Calculated properties

| Compound | Theory | Excess volume [Å] | Specific resistance [fΩ m²] |
|---|---|---|---|
| Σ11(113) grain boundary in Cu with substitutional O at the loose site and a vacancy at the tight site in a 3-fold supercell | r2SCAN | 0.708 | 0.558 |
| O-decorated (11-23) grain boundary of Ru (interstitial site no. 1) | r2SCAN | 0.446 | 0.663 |